First-principles data

* ZnSiS3 (R-3): HSE average volume per atom 19 Å^3/atom